Computed values

r²SCAN predicts that an N dangling bond (backed by two Si) with added H near the interface of SiO2 on Si3N4 (model 2) (1.2 Å into the amorphous Si3N4 from interface 2) (remark: one site in one model; one charge is only metastable; the glass itself may hold the carrier; a lower structure may be missing; the same calculation in HSE06 missed its lab check) has a (+2/+1) charge transition level above the a-Si3N4 VBM of -0.29 eV.